Within RPBE//r2SCAN+rVV10, the reaction Y(acac)* + 2 F* → YF2(acac)(g) at the added Y atom (originally bonded to 6 F) on YF3(010) with an extra YF3 formula unit (1.66 nm² cell) (remark: not checked against measurements) is found to have a ΔE_des of the etch product of 1.27 eV.
Within RPBE//r2SCAN+rVV10, the reaction Hf(NMe2)* + 3 F* → Hf vacancy + HfF3(NMe2)(g) at a top Hf atom (originally bonded to 6 F) on HfF4(-111) (1.78 nm² cell) (remark: not checked against measurements) is found to have a ΔE_des of the etch product of 1.14 eV.
Within ωB97M-V//r2SCAN+rVV10, the reaction YI3* → Y vacancy + YI3(g) at a top Y atom (originally bonded to 3 O and 3 F) on F-terminated bixbyite Y2O3(111) (3.1 F nm⁻²) (1.94 nm² cell) (remark: not checked against measurements; a state may be metastable) is found to have a ΔE_des of the etch product of 8.73 eV.
Within rev-vdW-DF2//r2SCAN+rVV10, the reaction In(OiPr)* + 2 F* → In vacancy + InF2(OiPr)(g) at a top In atom (originally bonded to 3 O and 3 F) on fluorinated bixbyite In2O3(111), with 3.4 F per nm² (1.78 nm² cell) (remark: not checked against measurements) is found to have a ΔE_des of the etch product of 5.86 eV.
The reaction Sn(SCH3)3* + F* → Sn vacancy + SnF(SCH3)3(g) at a top Sn atom (originally bonded to 5 O and 1 F) on fluorinated rutile SnO2(110), with 9.3 F per nm² (1.29 nm² cell) was studied in HSE06-D3(BJ)//r2SCAN+rVV10 (remark: not checked against measurements; a state may be metastable; sensitive to the slab's thickness), where its ΔE_des of the etch product equals 3.83 eV.
Within r2SCAN+rVV10, the reaction Cu(OiPr)* + Cl* → Cu vacancy + CuCl(OiPr)(g) at a top Cu atom (originally bonded to 4 Cl) on CuCl2(001) facet (1.67 nm² cell) (remark: not checked against measurements; a lower magnetic state may exist) is found to have a ΔE_des of the etch product of 3.42 eV.
Within RPBE//r2SCAN+rVV10, the reaction Mn(PF3)2* + 2 Cl* → Mn vacancy + MnCl2(PF3)2(g) at a top Mn atom (originally bonded to 5 Cl) on MnCl2(10-14) facet (1.58 nm² cell) (remark: not checked against measurements; a state may be metastable) is found to have a ΔE_des of the etch product of 0.04 eV.
Within RPBE//r2SCAN+rVV10, the reaction Hf(OiPr)4* → Hf vacancy + Hf(OiPr)4(g) at a top Hf atom (originally bonded to 6 F; already out on the surface, 6.3 Å from its lattice site) on fluorinated monoclinic HfO2(-111), with 18.3 F per nm² (in a rebuilt form of the surface, 1.31 nm² cell) (remark: not checked against measurements; includes a rearrangement of the surface; the surface has many rebuilt forms, and lower ones may exist; the surface is metastable, as it has a lower form) is found to have a ΔE_des of the etch product of -0.33 eV.
Within RPBE//r2SCAN+rVV10, the reaction Sc(NH2)* + 2 F* → Sc vacancy + ScF2(NH2)(g) at a top Sc atom (originally bonded to 5 F) on ScF3(100) at its fivefold site (1.62 nm² cell) (remark: not checked against measurements; includes a rearrangement of the surface; the vacancy's form may be peculiar to r2SCAN+rVV10) is found to have a ΔE_des of the etch product of 4.68 eV.
Within ωB97M-V//r2SCAN+rVV10, the reaction Cu(HCOO)* → Cu vacancy + Cu(HCOO)(g) at a top Cu atom (originally bonded to 3 Cl) on CuCl(110) facet (1.60 nm² cell) (remark: not checked against measurements; the whole slab distorted, so it may not be the real surface) is found to have a ΔE_des of the etch product of 2.39 eV.
Within rev-vdW-DF2//r2SCAN+rVV10, the reaction Cr* + 3 F* → Cr vacancy + CrF3(g) at a top Cr atom (originally bonded to 5 F) on CrF3(01-12) at its fivefold site (1.27 nm² cell) (remark: not checked against measurements; includes a rearrangement of the surface; its electronic state is in doubt) is found to have a ΔE_des of the etch product of 4.70 eV.
The reaction ZrH3* + F* → Zr vacancy + ZrH3F(g) at a top Zr atom (originally bonded to 6 F) on amorphous ZrF4 (1.39 nm² cell) was studied in RPBE//r2SCAN+rVV10 (remark: not checked against measurements; one site of one small amorphous model), where its ΔE_des of the etch product equals 2.51 eV.
Within r2SCAN+rVV10, the reaction Al(SCH3)* + 2 F* → Al vacancy + AlF2(SCH3)(g) at a top Al atom (originally bonded to 6 F) on alpha-AlF3 (01-12), 6-fold coordinated site (1.92 nm² cell) (remark: not checked against measurements) is found to have a ΔE_des of the etch product of 5.69 eV.
The reaction GaCl3(CH3CN)2* + 3 H* (on O) → Ga vacancy holding 3 H + GaCl3(CH3CN)2(g) at a top Ga atom (originally bonded to 3 O) on clean β-Ga2O3(010) (1.37 nm² cell) was studied in rev-vdW-DF2//r2SCAN+rVV10 (remark: not checked against measurements; a state may be metastable; the surface is metastable, as it has a lower form), where its ΔE_des of the etch product equals 2.92 eV.
The reaction La(en)* + 3 Cl* → La vacancy + LaCl3(en)(g) (en = ethylenediamine) at a top La atom (originally bonded to 8 Cl) on LaCl3(10-10) facet (1.96 nm² cell) was studied in HSE06-D3(BJ)//r2SCAN+rVV10 (remark: not checked against measurements), where its ΔE_des of the etch product equals 4.96 eV.
The reaction Zr(CF3COO)2* + 2 F* → Zr vacancy + ZrF2(CF3COO)2(g) at a top Zr atom (originally bonded to 6 F) on ZrF4(100) in the β phase (1.54 nm² cell) was studied in rev-vdW-DF2//r2SCAN+rVV10 (remark: not checked against measurements), where its ΔE_des of the etch product equals 3.25 eV.
Within HSE06-D3(BJ)//r2SCAN+rVV10, the reaction Ca(py)* + 2 F* → Ca vacancy + CaF2(py)(g) (py = pyridine) at a top Ca atom (originally bonded to 7 F) on CaF2(111) facet (1.52 nm² cell) (remark: not checked against measurements) is found to have a ΔE_des of the etch product of 6.08 eV.
The reaction Mg(PF3)2* + 2 Cl* → Mg vacancy + MgCl2(PF3)2(g) at a top Mg atom (originally bonded to 5 Cl) on MgCl2(10-14) facet (1.56 nm² cell) was studied in ωB97M-V//r2SCAN+rVV10 (remark: not checked against measurements; a state may be metastable), where its ΔE_des of the etch product equals 2.61 eV.
Within rev-vdW-DF2//r2SCAN+rVV10, the reaction Ga(CO)* + 3 F* → Ga vacancy + GaF3(CO)(g) at a top Ga atom (originally bonded to 5 F) on GaF3(01-12) at its fivefold site (2.01 nm² cell) (remark: not checked against measurements) is found to have a ΔE_des of the etch product of 4.07 eV.
Within rev-vdW-DF2//r2SCAN+rVV10, the reaction In(tfac)3* → In vacancy + In(tfac)3(g) (tfac = trifluoroacetylacetonate) at a top In atom (originally bonded to 6 F) on InF3(01-12) facet (1.17 nm² cell) (remark: not checked against measurements; a state may be metastable; crowded by its periodic images) is found to have a ΔE_des of the etch product of 1.92 eV.
Within ωB97M-V//r2SCAN+rVV10, the reaction MgCl2(PEt3)* + 2 H* (on O) → Mg vacancy holding 2 H + MgCl2(PEt3)(g) at a top Mg atom (originally bonded to 5 O) on adsorbate-free MgO(100) (1.41 nm² cell) (remark: not checked against measurements; a state may be metastable) is found to have a ΔE_des of the etch product of 3.15 eV.
The reaction Ba(py)* + 2 F* → Ba vacancy + BaF2(py)(g) (py = pyridine) at a top Ba atom (originally bonded to 7 F) on BaF2(111) facet (1.48 nm² cell) was studied in HSE06-D3(BJ)//r2SCAN+rVV10 (remark: not checked against measurements), where its ΔE_des of the etch product equals 5.75 eV.
Within RPBE//r2SCAN+rVV10, the reaction CuCl2(NH3)2* + 2 H* (on O) → Cu vacancy holding 2 H + CuCl2(NH3)2(g) at a top Cu atom (originally bonded to 3 O) on adsorbate-free CuO(111) (1.39 nm² cell) (remark: not checked against measurements; a state may be metastable; an electron also moves, which the equation doesn't show; another spin state is close in energy; its electronic state is in doubt; r2SCAN+rVV10 distorts this crystal's cell) is found to have a ΔE_des of the etch product of 1.03 eV.
Within rev-vdW-DF2//r2SCAN+rVV10, the reaction Al(CF3COO)3* → Al vacancy + Al(CF3COO)3(g) at a top Al atom (originally bonded to 3 O and 3 F) on fluorinated α-Al2O3(0001) with 15.3×10¹⁴ F/cm² (1.37 nm² cell) (remark: not checked against measurements) is found to have a ΔE_des of the etch product of 2.70 eV.